Simulation summary

hexagonal Ti$_{5}$ZnBi$_{3}$ (P6$_{3}$/mcm) / PBEsol, Reuss's bound at 300 K / PBEsol Reuss bulk modulus K$_{R}$ at room temperature 106.9 GPa
tetragonal Tc$_{2}$Al (I4/mmm) / PBEsol with the coupling to phonons / electronic specific heat coefficient γ 5.59 mJ/(mol K²)